First-principles data

r2SCAN run on RhPt (P4/mmm, tetragonal) finished: imaginary part of the interband dielectric function at 3 eV = 13, imaginary part of the interband dielectric function at 5 eV = 4.0
r2SCAN run on Mg3PdZn2 (Cmmm, orthorhombic) finished: Mg–Pd nearest-neighbor distance = 2.73 Å, Mg–Zn nearest-neighbor distance = 2.79 Å
r2SCAN shifted to the HSE06 gap run on Sr2MgCrN4 (Pmmn) finished: theoretical E_onset − E_g = 0.06 eV, direct optical absorption onset E_onset at 10 μm⁻¹ = 3.01 eV, direct optical absorption coefficient α at λ = 589 nm = 1.8 per μm, ideal solar conversion efficiency of a 0.5 micron thick PV cell without phonon-assisted absorption = 20.0 %
r2SCAN run on NbV3Mo2 (P4/mmm, tetragonal) finished: imaginary part of the interband dielectric function at 3 eV = 22, imaginary part of the interband dielectric function at 5 eV = 15
r2SCAN run on AmGeO (R-3m) finished: separation of the two highest valence bands in the VBM spin channel = 0.00 eV
r2SCAN run on Zr3InS (C2/m) finished: enthalpy of formation = -0.91 eV per atom
r2SCAN+U run on CsCaPuBr6 (P-31c) finished: mean energy of the filled bromine 4p states measured from the valence band edge = -1.95 eV
r2SCAN run on Ca2Au4Ga3Sb (P-4m2) finished: real part of the dielectric constant at a wavelength of 633 nm = -8.7, Im(ε) at 633 nm = 14
r2SCAN+rVV10 run on Y4SnAsSe2 (P2/m) finished: elastic constant C44 = 62.3 GPa, elastic constant C55 = 62.1 GPa, elastic constant C66 = 49.5 GPa, elastic constant C15 = -20.2 GPa, elastic constant C25 = 18.4 GPa, elastic constant C35 = 1.0 GPa
r2SCAN run on Hf4RhAg (P4/mmm) finished: N_5d(E_F) of Hf in states/(eV·Hf atom) = 0.45, N_4d(E_F) of Rh in states/(eV·Rh atom) = 0.59, N_4d(E_F) of Ag in states/(eV·Ag atom) = 0.045
r2SCAN+U run on Na2CrF4 (P21/c) finished: main component V_zz of the EFG tensor at Na = -0.70 ×10²¹ V/m², η_Q(Na) = 0.48, magnitude of the Na quadrupole coupling constant = 1.76 MHz, highest Na NQR frequency = 0.913 MHz, main component V_zz of the EFG tensor at Cr = -3.29 ×10²¹ V/m², η_Q(Cr) = 0.34
r2SCAN run on CaLa4Mg5 (P4/mmm, tetragonal) finished: main component V_zz of the EFG tensor at Ca = -0.76 ×10²¹ V/m², η_Q(Ca) = 0.00, magnitude of the Ca quadrupole coupling constant = 0.746 MHz, highest Ca NQR frequency = 0.160 MHz
r2SCAN+rVV10 run on C9H9CuNO2S (P-1, triclinic) finished: bulk modulus = 14 GPa
r2SCAN shifted to the HSE06 gap run on NaLiHg2F6 (R-3, rhombohedral) finished: n_⊥c (λ = 589 nm) = 1.70, refractive index along the c axis at 589 nm = 1.63
r2SCAN+SOC run on La2HfN2Se2 (I4/mmm) finished: valence-band spin splitting = 0.00 meV, VB spin-splitting coefficient α = 0.00 eV Å, CB spin splitting = 0.00 meV, coefficient α of the linear-in-k spin splitting in the conduction band = 0.00 eV Å
r2SCAN run on Ba4CeZr3O12 (Im-3m, cubic) finished: η_Q(Zr) = 0.00, magnitude of the Zr quadrupole coupling constant = 24.2 MHz, highest Zr NQR frequency = 7.27 MHz
r2SCAN+rVV10 run on C20H26O16Zn2 (P-1, triclinic) finished: V/N = 8.8 Å^3/atom
r2SCAN+rVV10 run on C7H17Br2MnNO4 (P2_1, monoclinic) finished: [101] hole mass = 49 m_0
r2SCAN run on RbK2Cu3P2 (R-3m) finished: V/N = 23.7 Å^3/atom
r2SCAN run on Sc2CoCu2 (I4/mmm, tetragonal) finished: bulk modulus = 107 GPa
r2SCAN+U run on TaWO5 (C2/c, monoclinic) finished: B/G ratio = 2.13, P-wave velocity V_P = 6.50 km s⁻¹, transverse wave speed c_T = 3.49 km s⁻¹, average speed of sound = 3.90 km s⁻¹, T_Debye = 505 K, amorphous limit of the lattice thermal conductivity = 1.4 W/(m K)
r2SCAN run on BaSr2ZrO5 (Immm) finished: effective electron mass in the c direction = 0.55 m_0, electron effective mass along b = 1.3 m_0, electron effective mass along the a axis = 3.8 m_0
r2SCAN run on Tl2Cu2HfS4 (C2/m, monoclinic) finished: electron DOS mass m_de = 0.80 m_0, effective density of states at the conduction band edge at 300 K = 1.8e+19 cm^-3, CB1–CB2 separation = 0.75 eV, hole effective mass = 1.1 m_0, hole density-of-states effective mass = 2.3 m_0, 300 K effective density of valence-band states N_V = 8.9e+19 cm^-3
r2SCAN+SOC run on Rb7NaSi8 (Pa-3, cubic) finished: valence-band spin splitting = 0.00 meV, VB spin-splitting coefficient α = 0.00 eV Å, CB spin splitting = 0.00 meV, coefficient α of the linear-in-k spin splitting in the conduction band = 0.00 eV Å